Calculated properties

When the reaction [C5H9O2]* + Ru(EtCp)2 → EtCp* + [C5H9O2]Ru(EtCp) (Ru(EtCp)2 = bis(ethylcyclopentadienyl)ruthenium) at a full inhibitor layer of pivalic acid (bound by tBuCOOH + OH* → C5H9O2* + H2O; 2.8 per nm²), less one molecule per cell, on amorphous SiO2 with 4.1 OH per nm² (1.45 nm² cell, gas at 10 Pa) is calculated with transition-state theory on optB88-vdW//r²SCAN+rVV10 (remark: not checked against measurements; from a constrained structure, not a true saddle; one patch of a glass that a learned potential made; the slab has a lower form; with estimated vibrations), the log10 of the first-order rate constant for reaction of the adsorbed species, in s⁻¹, at 250 °C is -37.7.
When the reaction [C6H15O3Si]* + Ru(EtCp)(dmpd) → dmpd* + [C6H15O3Si]Ru(EtCp)* (Ru(EtCp)(dmpd) = (2,4-dimethylpentadienyl)(ethylcyclopentadienyl)ruthenium) at a full inhibitor layer of trimethoxy(propyl)silane (bound by Si(nPr)(OMe)3 → SiC6H15O3* + ½ H2; 1.9 per nm²) on clean Ru(0001) surface (in-plane cell area 1.57 nm², pressure of the gas 10 Pa) is calculated with transition-state theory on rev-vdW-DF2//r²SCAN+rVV10 (remark: not checked against measurements; from a constrained structure, not a true saddle; with estimated vibrations), the log10 of the first-order rate constant for reaction of the adsorbed species, in s⁻¹, at 250 °C is -25.3.